First-principles data

| Compound | Space group | Functional | Remark | Ratio of bulk modulus to shear modulus | v_l [km/s] | Sound velocity v_T (shear mode) [km/s] | Average acoustic velocity [km/s] | Debye characteristic temperature [K] | Glass limit of κ_lat [W m-1 K-1] |
|---|---|---|---|---|---|---|---|---|---|
| Mg8In2Ga | C2/m | r2SCAN | metallic, and in good metals electrons carry most of the heat | 2.19 | 4.58 | 2.44 | 2.73 | 291 | 0.68 |